Au2 Co1 Cu1 Sn4 (#156) was studied in DFT (r2SCAN), where its lattice parameter a equals 4.140 Å, its c equals 10.79 Å, its crystal density equals 10.27 g cm⁻³, its average nearest-neighbour interatomic distance equals 2.629 Å and its minimum interatomic distance equals 2.457 Å.

Ag3 Cu2 (#99) was studied in PET-MAD-S 1.6 (machine-learned potential), where its compression modulus equals 101 GPa.

CaIn2SnTe4 (P2/m) was studied in hybrid DFT (HSE06), where its density of states N(E) averaged over approximately E$_{F}$ ± 0.4 eV equals 0.389 states/eV per atom.

Within r2SCAN+SOC, a neutral N-on-C antisite (next to 6 Ta) in Ta4WC2N3 (P3m1) (40-atom cell) is found to have a density of states N(E) averaged over approximately E$_{F}$ ± 0.4 eV of 0.249 states/eV per atom.

Within hybrid DFT (HSE06), the (11$\bar{2}$0) surface plane of Al1 In3 Sb4 (#156) (11.3 Å film) is found to have a computed smallest direct gap of 1.500 eV.

Within DFT-PBEsol, the (010) surface plane of Al1 C4 Nb2 Ti1 (#12) (7.7 Å film) is found to have a specific surface energy of 3.43 J/m^2.

Within HSE06+D3, an isolated sheet of Br3 Rh1 (#12) (3 layers) is found to have a computed smallest direct gap of 2.749 eV.

Within DFT (r2SCAN), a (110) film of TiNbMnRu (about 9 Å thick, with Ni for the outermost Mn) is found to have a workfunction of 4.49 eV.

Within SOGGA11, the $\mathrm{Mn_{Cd}}$ defect (site 1 of 2) in Cd3 Mg1 Te4 (#25) (1 in 12) (remark: doubtful: it includes the strain energy of another functional's geometry) is found to have a substitutional energy of 0.37 eV.

When undoped ZnTiO3 (R-3) is measured, the band gap is 3.06 eV. C substituting for O in ilmenite-type ZnTiO3 (R-3) (1 in 24) was studied in r2SCAN0, where its computed largest energy gap near the Fermi level equals 3.119 eV, its computed HOMO-LUMO gap equals 3.119 eV, its net spin magnetization integrated over the cell equals 2 Bohr magnetons and its maximum site-projected spin moment equals 0.775 Bohr magnetons.

Bi1 Pd2 (#189) was studied in DFT (r2SCAN), where its density of states N(E) averaged over approximately E$_{F}$ ± 0.4 eV equals 0.470 states/eV per atom.

Within DFT (r2SCAN), Ga6 Hf1 Ni6 (#12) is found to have a lattice parameter a of 9.453 Å, a cell length b of 8.475 Å and a c of 4.926 Å.

Al1 As1 In1 Sb1 (#156) was studied in hybrid DFT (HSE06), where its computed largest energy gap near the Fermi level equals 0.309 eV and its computed HOMO-LUMO gap equals 0.309 eV.

ZnCd3As4O14 (P1) was studied in r2SCAN0 (remark: doubtful: it includes the strain energy of another functional's geometry), where its ΔH$_{mix}$ relative to Zn$_{2}$As$_{2}$O$_{7}$ (P$\bar{1}$) and Cd$_{2}$As$_{2}$O$_{7}$ (P$\bar{1}$) equals 2.225 meV per atom.

Within DFT (r2SCAN), the neutral $\mathrm{Vac_{B}}$ defect in B2 C1 Pu1 (#166) (24-atom cell, from the pure elements) (remark: doubtful: it includes the strain energy of another functional's geometry) is found to have an energy of formation of 3.21 eV.

Within DFT (r2SCAN), the (110) surface plane of In2 Sb1 Se1 (#123) (14.8 Å film) is found to have a density of states N(E) averaged over approximately E$_{F}$ ± 0.2 eV of 0.260 states/eV per atom.